{"formula": "Mo-Ru compound Mo2Ru", "sg": "#139", "xc": "WC+SOC", "N(E) within ~0.2 eV of EF [states/eV per atom]": 1.252, "mean Fermi speed [10⁵ m/s]": 4.057}
{"formula": "Au2AgZn", "sg": "Cmmm", "xc": "HSE03+SOC", "N(E) within ~0.2 eV of EF [states/eV per atom]": 0.224, "mean Fermi speed [10⁵ m/s]": 11.37}
{"formula": "AgSbS", "sg": "#31", "case": "lattice parameters set to CuSbS values", "xc": "hybrid DFT (HSE06)", "N(E) within ~0.2 eV of EF [states/eV per atom]": 0.245}
{"formula": "La-Al compound LaAl", "sg": "#194", "xc": "DFT (r2SCAN)", "remark": "doubtful", "N(E) within ~0.2 eV of EF [states/eV per atom]": 0.760}
{"formula": "Si5C2Ge2Sn", "sg": "#160", "xc": "DFT (PBEsol)", "N(E) within ~0.2 eV of EF [states/eV per atom]": 0.271}
{"formula": "Pt2CuLi", "sg": "Fm-3m", "xc": "HSEsol", "N(E) within ~0.2 eV of EF [states/eV per atom]": 0.375, "mean Fermi speed [10⁵ m/s]": 6.622, "arithmetic mean of the Voigt and Reuss shear moduli [GPa]": 42.00, "isotropic Young's modulus in the Voigt–Reuss–Hill (VRH) scheme [GPa]": 116.6, "elastic stiffness coefficient c11 [GPa]": 185.6, "elastic stiffness coefficient c12 [GPa]": 168.4}
{"formula": "Ti4N (titanium nitride)", "sg": "#221", "case": "lattice parameters set to Zr4N values", "xc": "LAK", "N(E) within ~0.2 eV of EF [states/eV per atom]": 0.986, "spin polarisation in the vicinity of the Fermi level [%]": -29.41, "largest local spin magnetic moment μ_spin [Bohr magnetons]": 1.117}
{"formula": "BaBiSe3 (barium bismuth selenide)", "sg": "#74", "xc": "BLYP", "N(E) within ~0.2 eV of EF [states/eV per atom]": 0.224}
{"formula": "CoPtH6 (cobalt platinum hydride)", "sg": "#148", "xc": "hybrid DFT (HSE06)", "N(E) within ~0.2 eV of EF [states/eV per atom]": 0.062, "spin polarisation in the vicinity of the Fermi level [%]": 100, "arithmetic mean of the Voigt and Reuss shear moduli [GPa]": 33.31, "isotropic Young's modulus in the Voigt–Reuss–Hill (VRH) scheme [GPa]": 81.43, "elastic stiffness coefficient c11 [GPa]": 88.80, "elastic stiffness coefficient c12 [GPa]": 17.16}
{"formula": "CuTe2S", "sg": "Cm", "xc": "DFT (PBEsol)", "N(E) within ~0.2 eV of EF [states/eV per atom]": 0.290, "mean Fermi speed [10⁵ m/s]": 6.404, "free-carrier plasma energy averaged over all directions [eV]": 3.886, "direction-averaged resistivity scaling figure of merit (ρ0λ) [10⁻¹⁶ Ω m²]": 24.14}
{"formula": "V-Mo compound V6Mo", "sg": "#148", "case": "ε_biax = +3% in the (0001) plane", "xc": "BEEF-vdW", "N(E) within ~0.2 eV of EF [states/eV per atom]": 1.558, "ΔE vs. the undeformed cell [meV atom⁻¹]": 13.04, "average in-plane stress (tensile positive) [GPa]": 4.941}
{"formula": "Lu2AsTe", "sg": "#160", "xc": "PBEsol+SOC", "N(E) within ~0.2 eV of EF [states/eV per atom]": 0.461, "mean Fermi speed [10⁵ m/s]": 4.207}
{"formula": "Ni8AgAu", "sg": "P2/m", "xc": "DFT (r2SCAN)", "N(E) within ~0.2 eV of EF [states/eV per atom]": 1.068, "spin polarisation in the vicinity of the Fermi level [%]": -71.01, "largest local spin magnetic moment μ_spin [Bohr magnetons]": 0.825}
{"formula": "LuAuGe (lutetium gold germanide)", "sg": "#186", "case": "-2% [1-100] uniaxial strain", "xc": "hybrid DFT (HSE06)", "N(E) within ~0.2 eV of EF [states/eV per atom]": 0.104}
{"formula": "Ni-Au compound NiAu3", "sg": "#123", "xc": "SCAN+rVV10", "N(E) within ~0.2 eV of EF [states/eV per atom]": 0.564, "mean Fermi speed [10⁵ m/s]": 5.213}
{"formula": "HfTaF6", "sg": "Fm-3m", "case": "on the lattice of HfVF6", "xc": "DFT-LDA", "remark": "doubtful: a missing or small moment may come from starting with too little spin, or none", "N(E) within ~0.2 eV of EF [states/eV per atom]": 0.789}